Calculated properties

* NbTa2B4 in Immm: r²SCAN density of states at the Fermi level with spin-orbit coupling 0.25 per eV per atom, cohesive energy E_c including the spin-orbit interaction 7.44 eV per atom
* Sn3InIr2Ba2 in Cm: r²SCAN formation energy -0.58 eV per atom